Calculated properties

[DFT-HSE06] ZnCd₄SeTe₄ (Cm, monoclinic), neutral Te vacancy (V_Te) (site 3 of 4), 30 atoms/cell: theoretical largest spacing between adjacent energy levels near the Fermi level = 1.482 eV, theoretical HOMO-LUMO gap = 1.482 eV